DFT results

We ran r²SCAN on Ti (Fm-3m) (no spin) and found that its ρ is 4.58 g/cm³, its cohesive energy E_c is 4.60 eV per atom and its electronic density of states at the Fermi level N(E_F) is 1.561 per eV per atom. As measured, Ti (P63/mmc) has a cohesive energy of 4.9 eV per atom (heat of sublimation). As measured, Ti (hex, P63/mmc) has a density of 4.51 g/cm³.
We ran r2SCAN+rVV10 on Al₂BNi₆ (No. 225) and found that its ρ is 7.29 g/cm³, its formation energy ΔE_cp relative to the most competing phases is 16 meV atom⁻¹, its cohesive energy E_c is 5.25 eV per atom and its electronic density of states at the Fermi level N(E_F) is 0.52 per eV per atom.
When S₄Sc₂Sr (No. 62) is calculated with r²SCAN, the ρ is 3.34 g/cm³, the formation energy ΔE_cp relative to the most competing phases is -39 meV atom⁻¹ and the cohesive energy E_c is 5.40 eV per atom.
When SC16 AsGa is calculated with r²SCAN, the ρ is 5.70 g/cm³, the formation energy ΔE_cp relative to the most competing phases is 164 meV atom⁻¹, the cohesive energy E_c is 3.14 eV per atom and the electronic density of states at the Fermi level N(E_F) is 0.00 per eV per atom. Measurements on AsGa (F-43m) find a cohesive energy of 156 kcal/mol. Measurements on AsGa (cubic, F-43m) find a density of 5.32 g/cm³ (298 K).
We ran r²SCAN on N₃SrW (No. 14) and found that its ρ is 7.00 g/cm³, its formation energy ΔE_cp relative to the most competing phases is 85 meV atom⁻¹ and its cohesive energy E_c is 5.62 eV per atom.
We ran r²SCAN on anhydrite (CaSO4) (Cmcm) and found that its ρ is 2.97 g/cm³, its formation energy ΔE_cp relative to the most competing phases is -255 meV atom⁻¹ and its cohesive energy E_c is 5.10 eV per atom. Experimentally, it has a density of 3 g/cm³ (anhydrite, from specific gravity) and a cohesive energy of 2887.8 kJ/mol (298 K, enthalpy of atomisation at 298.15 K).
We ran r2SCAN+rVV10 on I₄KRbZn (No. 11) and found that its ρ is 4.01 g/cm³, its formation energy ΔE_cp relative to the most competing phases is 0 meV atom⁻¹ and its cohesive energy E_c is 2.61 eV per atom.
We ran r²SCAN on Hf₂N (No. 58) and found that its ρ is 13.41 g/cm³, its cohesive energy E_c is 7.19 eV per atom and its electronic density of states at the Fermi level N(E_F) is 0.375 per eV per atom.
When Cu₂Ge₃La₂ (No. 63) is calculated with r²SCAN, the ρ is 7.22 g/cm³, the formation energy ΔE_cp relative to the most competing phases is 59 meV atom⁻¹, the cohesive energy E_c is 4.58 eV per atom and the electronic density of states at the Fermi level N(E_F) is 0.20 per eV per atom.
When rock-salt BaS (No. 225) is calculated with r²SCAN, the ρ is 4.24 g/cm³, the formation energy ΔE_cp relative to the most competing phases is -330 meV atom⁻¹ and the cohesive energy E_c is 4.91 eV per atom. Experiment gives it a density of 4.25 g/cm³ (cubic, 298 K) and a cohesive energy of 918 kJ/mol (heats of formation).
We ran r²SCAN on Au₃La₄Rh (No. 25) and found that its ρ is 9.68 g/cm³, its formation energy ΔE_cp relative to the most competing phases is 4 meV atom⁻¹, its cohesive energy E_c is 4.80 eV per atom and its electronic density of states at the Fermi level N(E_F) is 0.70 per eV per atom.
When CaNi₂PSi (No. 129) is calculated with r²SCAN, the ρ is 5.02 g/cm³, the formation energy ΔE_cp relative to the most competing phases is 12 meV atom⁻¹, the cohesive energy E_c is 4.71 eV per atom and the electronic density of states at the Fermi level N(E_F) is 0.53 per eV per atom.
We ran r²SCAN on N₃WY (No. 15) and found that its ρ is 6.90 g/cm³, its formation energy ΔE_cp relative to the most competing phases is 14 meV atom⁻¹ and its cohesive energy E_c is 6.50 eV per atom.
When Y8Sc23CrO48 (P2) is calculated with r²SCAN, the ρ is 4.24 g/cm³, the formation energy ΔE_cp relative to the most competing phases is 45 meV atom⁻¹ and the cohesive energy E_c is 7.09 eV per atom.
We ran HSEsol on Ga7Al8GeSb16 (P1) and found that its ρ is 4.94 g/cm³ and its formation energy ΔE_cp relative to the most competing phases is 35 meV atom⁻¹.
We ran r²SCAN on FeCr8Mo7F48 (R-3) and found that its ρ is 4.19 g/cm³, its formation energy ΔE_cp relative to the most competing phases is 5 meV atom⁻¹ and its cohesive energy E_c is 4.64 eV per atom.
We ran r²SCAN on Ni₅O₆ (No. 12) and found that its ρ is 6.21 g/cm³, its formation energy ΔE_cp relative to the most competing phases is 44 meV atom⁻¹ and its cohesive energy E_c is 4.77 eV per atom.
We ran r²SCAN on HgMg₁₁Sc (No. 12) and found that its ρ is 2.91 g/cm³, its formation energy ΔE_cp relative to the most competing phases is 75 meV atom⁻¹, its cohesive energy E_c is 1.81 eV per atom and its electronic density of states at the Fermi level N(E_F) is 0.39 per eV per atom.
When As₄Cd₂SiSn (No. 82) is calculated with r2SCAN+rVV10, the ρ is 5.41 g/cm³, the formation energy ΔE_cp relative to the most competing phases is 2 meV atom⁻¹ and the cohesive energy E_c is 3.08 eV per atom.
When CoTi₂Zr (No. 63) is calculated with r²SCAN, the ρ is 6.09 g/cm³, the formation energy ΔE_cp relative to the most competing phases is 45 meV atom⁻¹, the cohesive energy E_c is 5.10 eV per atom and the electronic density of states at the Fermi level N(E_F) is 0.90 per eV per atom.
We ran r²SCAN on Co₂Si₂Zr (No. 139) and found that its ρ is 6.64 g/cm³, its formation energy ΔE_cp relative to the most competing phases is -51 meV atom⁻¹, its cohesive energy E_c is 5.63 eV per atom and its electronic density of states at the Fermi level N(E_F) is 0.41 per eV per atom.
When As₄CaPd₆ (No. 187) is calculated with r²SCAN, the ρ is 8.74 g/cm³, the formation energy ΔE_cp relative to the most competing phases is 31 meV atom⁻¹, the cohesive energy E_c is 4.03 eV per atom and the electronic density of states at the Fermi level N(E_F) is 0.53 per eV per atom.
We ran r2SCAN+rVV10 on OSeSr₂ (No. 129) and found that its ρ is 4.59 g/cm³, its formation energy ΔE_cp relative to the most competing phases is 71 meV atom⁻¹ and its cohesive energy E_c is 5.00 eV per atom.
We ran r²SCAN on Ca₄O₃₂RhV₈Zr₃ (No. 121) and found that its ρ is 4.00 g/cm³, its formation energy ΔE_cp relative to the most competing phases is 85 meV atom⁻¹ and its cohesive energy E_c is 6.12 eV per atom.
When Mn₂S₄Zn (No. 227) is calculated with r²SCAN, the ρ is 3.90 g/cm³, the formation energy ΔE_cp relative to the most competing phases is 39 meV atom⁻¹, the cohesive energy E_c is 3.72 eV per atom and the electronic density of states at the Fermi level N(E_F) is 0.43 per eV per atom.
We ran r2SCAN+rVV10 on CdAlBO4 (I-4) and found that its ρ is 4.53 g/cm³, its formation energy ΔE_cp relative to the most competing phases is 29 meV atom⁻¹ and its cohesive energy E_c is 5.75 eV per atom.
When CaLa17Sc6O36 (P1) is calculated with HSE06, the ρ is 5.50 g/cm³ and the formation energy ΔE_cp relative to the most competing phases is 57 meV atom⁻¹.
When RhS₄V₂ (No. 12) is calculated with r2SCAN+rVV10, the ρ is 5.00 g/cm³, the formation energy ΔE_cp relative to the most competing phases is 40 meV atom⁻¹, the cohesive energy E_c is 5.05 eV per atom and the electronic density of states at the Fermi level N(E_F) is 0.47 per eV per atom.
We ran r²SCAN on InNb6Te8 (P-3) and found that its ρ is 7.57 g/cm³, its formation energy ΔE_cp relative to the most competing phases is 22 meV atom⁻¹, its cohesive energy E_c is 4.44 eV per atom and its electronic density of states at the Fermi level N(E_F) is 0.35 per eV per atom.
When Au₂BiCa₂ (No. 65) is calculated with r2SCAN+rVV10, the ρ is 9.14 g/cm³, the formation energy ΔE_cp relative to the most competing phases is 0 meV atom⁻¹, the cohesive energy E_c is 3.76 eV per atom and the electronic density of states at the Fermi level N(E_F) is 0.24 per eV per atom.
We ran r2SCAN+rVV10 on LaMnC (P4/nmm) and found that its ρ is 6.55 g/cm³, its formation energy ΔE_cp relative to the most competing phases is 50 meV atom⁻¹, its cohesive energy E_c is 5.32 eV per atom and its electronic density of states at the Fermi level N(E_F) is 0.65 per eV per atom.
When K2NiF4-type Ba2RuO4 (I4/mmm) is calculated with r²SCAN, the ρ is 6.81 g/cm³, the formation energy ΔE_cp relative to the most competing phases is -8 meV atom⁻¹, the cohesive energy E_c is 5.40 eV per atom and the electronic density of states at the Fermi level N(E_F) is 0.29 per eV per atom.